* Hf-Ru-Au compound Hf₂RuAu₆ in C2/m, (001) facet, 18.5 Å thick film: DFT (r2SCAN) electronic density of states near the Fermi level (within about 0.2 eV) 0.329 states/eV per atom
* Ti-Al compound TiAl in R-3m, (0001) facet, 9.1 Å thick film: hybrid DFT (HSE06) electronic density of states near the Fermi level (within about 0.2 eV) 0.279 states/eV per atom
* RhIn2 in Fm-3m, (311) surface, 11.4 Å film: DFT (r2SCAN) (remark: doubtful) electronic density of states near the Fermi level (within about 0.2 eV) 0.534 states/eV per atom
* Mn-Cu-Al compound Mn₄CuAl₅ in P4/mmm, (110) facet, 3.9 Å thick film: DFT (r2SCAN) electronic density of states near the Fermi level (within about 0.2 eV) 0.543 states/eV per atom, spin polarization near EF -36.57 %, highest spin moment of any atom 3.896 μB
* Sc-Ir-Ga compound ScIrGa₂ in Cmcm, (110) facet, 7.7 Å thick film: rev-vdW-DF2 electronic density of states near the Fermi level (within about 0.2 eV) 0.599 states/eV per atom
* Zr-Mo-Rh compound Zr₂MoRh in Fm-3m, (110) facet, 9.2 Å thick film: rev-vdW-DF2 electronic density of states near the Fermi level (within about 0.2 eV) 1.050 states/eV per atom
* Sc-Ag compound ScAg₄ in I4/m, (110) facet, 9.2 Å thick film: r²SCAN+SOC electronic density of states near the Fermi level (within about 0.2 eV) 0.556 states/eV per atom
* Ba2Ir3O8 in C2/m, (110) surface, 5.6 Å film: r²SCAN+D3(BJ)-ATM electronic density of states near the Fermi level (within about 0.2 eV) 0.451 states/eV per atom
* GeP in R-3m, ultrathin sheet, 4-layer: rVV10 electronic density of states near the Fermi level (within about 0.2 eV) 0.067 states/eV per atom
* Nb-V-Pt compound NbV₄Pt₅ in P4/mmm, (101) facet, 10.7 Å thick film: HISS (remark: doubtful: the cells may differ in a second way, such as a distortion that only some of them made, so their differences needn't come from the stated change) electronic density of states near the Fermi level (within about 0.2 eV) 0.492 states/eV per atom
* Ti2TaBi, (110) film, about 12 Å thick, with P for the outermost Bi: DFT-PBEsol electronic density of states near the Fermi level (within about 0.2 eV) 0.919 states/eV per atom
* molybdenum arsenide (MoAs₂) in C2/m: DFT (r2SCAN) electronic density of states near the Fermi level (within about 0.2 eV) 0.326 states/eV per atom
* manganese copper sulfide (Mn₄CuS₈) in F-43m, (001) facet, 4.6 Å thick film: DFT (r2SCAN) (remark: not the ground state) electronic density of states near the Fermi level (within about 0.2 eV) 0.290 states/eV per atom, spin polarization near EF 99.58 %, highest spin moment of any atom 3.468 μB
* lutetium platinum phosphide (LuPtP) in P-6m2, (11-20) facet, 10.1 Å thick film: BLYP electronic density of states near the Fermi level (within about 0.2 eV) 0.343 states/eV per atom
* Ir2CoZn in P4mm, (110) surface, 3.8 Å film: DFT-PBEsol electronic density of states near the Fermi level (within about 0.2 eV) 1.514 states/eV per atom, spin polarization near EF -21.26 %, highest spin moment of any atom 1.631 μB
* cementite-type Cr₃C (001), 8.9 Å thick film: hybrid DFT (HSE06) electronic density of states near the Fermi level (within about 0.2 eV) 0.361 states/eV per atom
* tantalum tungsten silicide (TaWSi), slab model of the (010) surface, ~9 Å thick ({100} of the parent tetragonal lattice), outermost Ta replaced by Mo: DFT (LDA) electronic density of states near the Fermi level (within about 0.2 eV) 0.818 states/eV per atom
* Pd₈As₂P (100) in C2/m, 20.2 Å thick film: hybrid DFT (HSE06) electronic density of states near the Fermi level (within about 0.2 eV) 0.293 states/eV per atom
* calcium indium germanide (CaIn₂Ge₂) in P-3m1, (11-20) facet, 8.9 Å thick film: r²SCAN+D3(BJ)-ATM electronic density of states near the Fermi level (within about 0.2 eV) 0.051 states/eV per atom
* Nb-Ni compound NbNi₂ in I4/mmm, (001) facet, 15.6 Å thick film: DFT-PBEsol (remark: doubtful: the average over energy may be far from the value at the Fermi level itself, and can even change the other way) electronic density of states near the Fermi level (within about 0.2 eV) 0.752 states/eV per atom
* Ti-Zn-Al compound Ti₃ZnAl in Cmcm: MS-PBEl electronic density of states near the Fermi level (within about 0.2 eV) 0.942 states/eV per atom
* tin telluride (Sn₃Te) in P4/mmm: v2-sregTM electronic density of states near the Fermi level (within about 0.2 eV) 0.433 states/eV per atom
* Mg-Sc-In compound MgSc₃In₂, slab model of the (10-10) surface, approximately 9 Å thick, {211} in cubic notation, with aluminum replacing the outermost indium: DFT-PBEsol electronic density of states near the Fermi level (within about 0.2 eV) 1.143 states/eV per atom
* MgLa2Ga2, (100) film, about 8 Å thick (on the ordered crystal's own axes), with Sn for the outermost Ga: DFT-PBEsol electronic density of states near the Fermi level (within about 0.2 eV) 0.920 states/eV per atom